the reaction CHCHCH* → C2H2* + CH* on Pt(111) by rev-vdW-DF2 (remark: this method missed its lab check) => transition-state energy relative to the adsorbed reactant 1.10 eV
clean, symmetrically dimerized (2×1) diamond(100) surface, surface C atom (bonded to 3 C, and to B of the adsorbate; 0.1 Å above the adsorbate-free surface's top heavy atom) beside reacted BCl3 (split into BCl2 (on C) and Cl (on C)), areal coverage of 0.99 per square nanometer by PBEsol ΔSCF on r²SCAN+rVV10 geometries (remark: its lab check passed, but had no case like this; other products may be lower) => binding energy E$_{b}$ of the carbon 1s level with respect to the vacuum level of the surface without adsorbates (calibrated to one measured line) 290.63 eV, ΔE$_{B}$(C 1s) relative to the substrate line -0.43 eV
(CH3)2NNH2 on Ir(111) at an initial Cp coverage of 1.9 nm⁻², simulation cell of 1.61 nm² in the surface plane by optB88-vdW//rev-vdW-DF2 (remark: the same calculation in rev-vdW-DF2 missed its lab check on clean surfaces; the layer has a lower arrangement that the search missed; the clean surface's cell may differ in width) => shift in adsorption energy vs. the clean surface (positive if weaker) 0.40 eV
near-interface P vacancy in a pseudomorphic In$_{0.5}$Ga$_{0.5}$P/GaAs(001) heterostructure, In$_{0.5}$Ga$_{0.5}$P side of interface 1, d = 0.7 Å, NN = 3 Ga + 1 In by HSE06 (remark: one site in one model; one charge is only metastable; this method missed its lab check; includes rebonding) => mass-weighted distortion ΔQ (+3/+1) 15.4 amu^½ Å
Ti(0001) (clean surface), Si atom (in C4H10NSi; bonded to N and 2 C, and to 2 Ti of the surface) of reacted SiMe2(NMe2)2 (split into C4H10NSi (on Ti), 2 × H (on Ti) and C2H6N (on Ti)), areal coverage of 0.84 per square nanometer by RPBE ΔSCF on r²SCAN+rVV10 geometries (remark: its lab check passed, but had no case like this; other products may be lower) => Si 2p3/2 core-level binding energy relative to E$_{F}$ (calibrated against one experimental peak) 100.16 eV
gas-phase protolysis W((CH3)3CN)2(N(CH3)2)2 + CH3OH → W((CH3)3CN)2(N(CH3)2)(CH3O) + HN(CH3)2 by ωB97X-D3(BJ) => length of the newly formed W–O bond in the first product 1.91 angstrom, Mayer bond index for the W-O bond formed in the first product 0.99, W Hirshfeld charge (first product) 0.68 e, length of the new hydrogen–nitrogen bond in the second reaction product 1.01 angstrom, H–N Mayer bond order in the second product (new bond) 0.98
single-layer α-In$_{2}$Se$_{3}$-structured AlGaTe$_{3}$ with atomic planes Te/Al/Te/Ga/Te from the bottom up, ref. polar phase with the 4-coordinated metal on the bottom, AbCaB stacking with both metals 6-coordinated and the central anion centred, polar-phase lattice constant by HSE06 on r²SCAN+rVV10 geometries (remark: not checked against measurements; the polar form is unstable) => E − E$_{polar}$ 274.87 meV per 5-atom cell
amorphous In-Zn oxide (In:Zn = 2:1), In atom (bonded to 5 O; 3.76 Å from the defect) at an O vacancy holding two H (charge +2; as one H on metal and a hydroxyl; the missing O was bonded to 4 In; nearest metals In at 1.9 Å, In at 2.4 Å, In at 2.5 Å, In at 2.9 Å and Zn at 3.5 Å) by HSE06 on r²SCAN geometries (remark: such values missed their lab check, which had only other elements; a learned potential made the glass) => C_Q (e²qQ/h) of ¹¹⁵In 311 MHz
amorphous indium zinc oxide with an atomic In:Zn ratio of 1:1, O atom (of those within 4 Å) whose 1s level changes most at an O vacancy (charge +2) by r²SCAN ΔSCF (remark: not checked against measurements; a learned potential made the glass; without the cell's charged background, about 0.2 eV higher per unit of positive charge; some sites aren't minima in HSE06; some sites include a lasting rearrangement of the glass) => mean O 1s binding-energy shift of the 6 sites coordinated by 1 In and 3 Zn, referenced to the mean for O in the defect-free film 0.61 eV
an O vacancy with added Cl near the interface of amorphous HfO2 on monolayer WSe2, 2.0 Å into the amorphous HfO2 from interface 1 by HISS (remark: one site in one model; the defect moves or rebonds away from this site; includes a wider rearrangement of the stack; a lower structure may be missing; not checked against measurements) => passivation energy relative to a free Cl atom (positive for binding), E$_{F}$ at the valence-band edge of monolayer WSe$_{2}$ 3.19 eV, ΔE$_{b}$ (positive if bound) vs. a free Cl atom, E$_{F}$ = (E$_{VBM}$ + E$_{CBM}$)/2 of monolayer WSe$_{2}$ 4.10 eV, E$_{b}$ (>0 bound, free Cl atom reference) with E$_{F}$ at the CBM of ML WSe$_{2}$ 5.01 eV
amorphous indium gallium oxide with an atomic In:Ga ratio of 1:2, Ga atom (bonded to 4 O at 1.86 to 1.92 Å), undefected host, quenched structure no. 3 by HSE06 on r²SCAN geometries (remark: such values missed their lab check; a learned potential made the glass) => nuclear quadrupole coupling constant C_Q of ⁷¹Ga -11.3 MHz
monoclinic HfO$_{2}$($\bar{1}$11) bearing 2.3 terminal OH and 2.3 bridging OH per nm² (hydroxylated), reaction O-H* + BCl3 → O-BCl2* + HCl (first ligand exchange), 1.31 nm² surface cell by rev-vdW-DF2//r²SCAN+rVV10 (remark: not checked against measurements) => reaction energy after byproduct desorption, relative to the separated reactants -1.03 eV, reaction energy ΔE at the best site sampled, with reactants and products at infinite separation -1.96 eV, relative energy of the adsorbed product state before desorption (separated reactants = 0) -1.59 eV, ΔE$_{des}$ (gaseous product) 0.55 eV
the aqueous cleavage of the Zn-O bond of Zn(OH)(H2O)2-OGa(OH)2(H2O) (a cluster model of an oxide of In, Ga, Zn or Sn, such as IGZO or ITO) by HF2⁻, 3 further explicit waters, etchant at 1 mol/L, a path on which the metal first binds the new group by LC-ωPBE-D3(BJ)/SMD//B3LYP-D4 (remark: this method missed its lab check; includes the metal's uptake of water; the metal may hold too few waters; forms with a further bridge, which can be much lower, were left out) => ΔG(separated reactants → reactant complex) at 25 °C -10.1 kJ/mol, ΔG(INT1) at 25 °C relative to separated reactants (scissile bond intact, incoming non-water ligand coordinated to the metal) -18.5 kJ/mol, Gibbs energy of the Zn–F bond-forming transition state (TS2) at 25 °C measured from the reactants at infinite separation -2.8 kJ/mol, G$_{rel}$ of intermediate 2 after coordination of a new non-water ligand to the metal and before bond cleavage (25 °C, reference: separated reactants) -20.2 kJ/mol
α-Al$_{2}$O$_{3}$(0001) bearing 15.3 bridging OH per nm² (hydroxylated), reaction O-GaEt2* + H2O → O-GaEt(OH)* + C2H6 (co-reactant's ligand exchange; following O-H* + GaEt3 → O-GaEt2* + C2H6; the grafted Ga is bonded to one O and one OH of the surface), 1.37 nm² surface cell by r²SCAN+rVV10 (remark: not checked against measurements) => reaction energy after byproduct desorption, relative to the separated reactants -1.19 eV, relative energy of the adsorbed product state before desorption (separated reactants = 0) -1.44 eV, ΔE$_{des}$ (gaseous product) 0.25 eV
alpha-quartz SiO$_{2}$ (No. 154), S incorporated on the O sublattice adjacent to an interstitial F atom (S$_{O}$–F$_{i}$), charge 0, spin 1/2, about C1 symmetry, nucleus: O with 2 Si at 1.60 to 1.61 Å, 2.65 Å from the atom with the most spin by r²SCAN on HSE06 geometries (remark: in a test radical the isotropic part was over 25% off the all-electron value) => ¹⁷O Fermi contact term -54.7 MHz, A$_{dip}$(¹⁷O) (A∥ = A$_{iso}$ + 2A_dip) -10.7 MHz
HfSiO4 (I41/amd), B on Si's site next to N on O's site, in its lowest form at each charge by r2SCAN (remark: the pair may not be bound; not checked against measurements) => minimum principal component of the elastic dipole tensor, charge state -2, Fermi level at the valence band maximum (positive for expansion) -3.9 eV, intermediate principal value of the elastic dipole tensor (positive = expansive) for charge state -2, Fermi level at the VBM -2.8 eV, P$_{max}$(q = -2, E$_{F}$ = E$_{VBM}$), largest eigenvalue of the elastic dipole tensor (positive = expansion) -1.7 eV
a shorted capacitor of polar (Pca21) Hf0.5Zr0.5O2 (001) between W(110) electrodes, 8 cation planes thick, ordered alloy, at -1% biaxial strain, bcc W strained to fit the film, abrupt single-domain model, polarization counted from cubic fluorite by PBEsol with a finer k-mesh on r²SCAN+rVV10 geometries (remark: the same calculation in r2SCAN+rVV10 missed its lab check; includes any change in the interface's bonding) => change in the interfacial barrier E$_{C}$ − E$_{F}$ on ferroelectric switching (P away from minus toward the electrode) -0.37 eV
InGaZnO$_{4}$ (No. 10), W incorporated on the In sublattice adjacent to a Zn-on-Ga antisite defect (W$_{In}$–Zn$_{Ga}$), Ga and Zn in ordered rows, charge state 0, spin S = 1, at the In site, 6-fold O coordination with average distance 2.19 Å, near Cs symmetry by r²SCAN on HSE06 geometries (remark: sensitive to the k-mesh) => sum of Ga atomic spin populations 0.01 electrons, sum of In atomic spin populations 0.09 electrons, sum of O atomic spin populations 0.41 electrons, sum of W atomic spin populations 1.48 electrons, sum of Zn atomic spin populations 0.01 electrons
fluorinated ($\bar{1}$11)-oriented slab of monoclinic HfO$_{2}$ with 18.3 × 10¹⁴ fluorine atoms per cm², reaction Hf(CO)* + 4 F* → Hf vacancy + HfF4(CO)(g) at a top Hf atom (originally bonded to 6 F; already out on the surface, 6.3 Å from its lattice site), rebuilt surface, 1.31 nm² simulation cell by ωB97M-V//r²SCAN+rVV10 (remark: not checked against measurements; a state may be metastable; the surface has many rebuilt forms, and lower ones may exist; the surface is metastable, as it has a lower form) => E$_{des}$ of the etch product 2.84 eV
MoTe$_{2}$ (2H polytype, P63/mmc) containing 5.4×10²⁰ Tc atoms per cm³ on 4.17% of its Mo lattice sites, 3D bulk layered phase, charge-neutral ordered dopants, undoped r2SCAN+rVV10 cell, mm2 dopant site, no spin-orbit by LAK on r²SCAN+rVV10 geometries (remark: not checked against measurements; another form is close in energy, and other methods may prefer it) => separation of the K conduction valley above the conduction band edge in the pristine host 0.172 eV, doping-induced change in the separation of the K conduction valley from the CB minimum 0.007 eV, depth of the K hole valley below the top of the valence band in the undoped host 0.025 eV, change on doping of the energy by which the K valence valley sits below E$_{V}$ -0.010 eV
the aqueous cleavage of the Mo-N bond of MoO2(OH)-NHMoO2OH (a cluster model of the oxidised surface of a nitride of Mo) by H2O2 (keeping its O-O bond), 3 further explicit waters, etchant at 1 mol/L, a path on which the metal first binds the new group by ωB97M-V/SMD//B3LYP-D4 (remark: this method missed its lab check; includes the metal's uptake of water; the metal may hold too few waters; forms with a further bridge, which can be much lower, were left out) => G(product complex) − G(separated reactants) at 25 °C -92.8 kJ/mol
α-quartz GeO2 (P3121), Hf on Ge's site next to N on O's site, charge +1, spin 1, about C1 symmetry, nucleus: O with 1 Ge at 1.73 Å and 1 Hf at 1.92 Å, 2.82 Å from the atom with the most spin by HSE06 => ¹⁷O principal hyperfine coupling constant (smallest in magnitude) -2.47 MHz, oxygen-17 hyperfine interaction tensor eigenvalue with the middle absolute value -2.64 MHz, largest-magnitude principal value of the ¹⁷O hyperfine tensor -8.83 MHz, A$_{iso}$^core(¹⁷O) 1.66 MHz
an O vacancy near the interface of SiO2 on Si3N4 (model 2), 5.4 Å into the amorphous SiO2 from interface 1, at a site bonded to 2 Si, Fermi level at the VBM of amorphous Si3N4, against O2 molecules by HSE06 (remark: one site in one model; its rebonding leaves an atom further out short of a bond; not checked against measurements) => formation energy, charge state +2 4.66 eV
amorphous indium zinc oxide with an atomic In:Zn ratio of 5:1, In atom (neighbours O at 2.11, 2.14, 2.15, 2.23, 2.30 and 2.40 Å; nearest metal In at 3.21 Å), undefected host, quenched structure no. 5 by LAK ΔSCF on r²SCAN geometries (remark: not checked against measurements; a learned potential made the glass) => E$_{B}$(In 3d) − ⟨E$_{B}$(In 3d, defect-free film)⟩ -0.04 eV